Calculated properties

r2SCAN, an upper bound predicts that gamma-Sr₃WO₆ has a potential well depth ΔE of the polar state of 1.2 meV per atom and an energy barrier for polarization reversal of 18.8 meV per atom.
r2SCAN, an upper bound gives Mg₃WO₆ in R3 a potential well depth ΔE of the polar state of 41.4 meV per atom and an energy barrier for polarization reversal of 68.5 meV per atom.